alpha-As2Te3 in C2/m, Sb on As's site, on the 4i site with 3 Te neighbours at a mean 2.67 Å by DD-RSH-CAM => d_NN(Sb–Te) at q = 0 2.80 Å, antimony displacement from the lattice site in the 0 charge state 0.22 Å